Computed values

According to HSE, Hf6CN5 in P2/m has a density of states within about 0.4 eV of the Fermi energy of 0.222 states/eV per atom.
At the r²SCAN level, Au substituting for Fe (Au_Fe) in thiospinel Lu₂FeS₄ (substitution level 1/4) shows a density of states within about 0.4 eV of the Fermi energy of 0.200 states/eV per atom, a spin polarization around the Fermi energy of -81.38 %, a cell spin magnetic moment of 13 μ_B and a highest spin magnetic moment among all atomic sites of 3.626 μ_B.
At the BEEF-vdW level, Pt substituting for Ru in LaRu2Ga2 in I4/mmm (1 in 10) shows a density of states within about 0.4 eV of the Fermi energy of 0.681 states/eV per atom.
At the r²SCAN level, In substituting for Mg in MgScZr2C in P4/mmm (1 in 8) shows a density of states within about 0.4 eV of the Fermi energy of 0.524 states/eV per atom.
According to HSEsol, a neutral vacant Pt site (Va_Pt) (site 2 of 3) in La₂Pt₄AlGe₃ in P-4m2, No. 115 (simulation box of 30 atoms) (remark: doubtful: the cell may not be fully relaxed) has a density of states within about 0.4 eV of the Fermi energy of 0.435 states/eV per atom.
According to N12, neutral interstitial C (Cᵢ) in TiIrGe in P-6m2, No. 187 (simulation box of 36 atoms) has a density of states within about 0.4 eV of the Fermi energy of 0.601 states/eV per atom.
According to TASK, Ge substituting for Pt (Ge_Pt) in L12 CrPt₃ in Pm-3m, No. 221 (with 8.33% germanium) has a density of states within about 0.4 eV of the Fermi energy of 0.846 states/eV per atom, a spin polarization around the Fermi energy of 62.44 %, a cell spin magnetic moment of 13.53 μ_B and a highest spin magnetic moment among all atomic sites of 3.596 μ_B.
According to GGA-PBEsol, In substituting for Au (In_Au) (site 4 of 4) in Ca₂Au₈Sn in P-1, No. 2 (substitution level 1/24) has a density of states within about 0.4 eV of the Fermi energy of 0.344 states/eV per atom.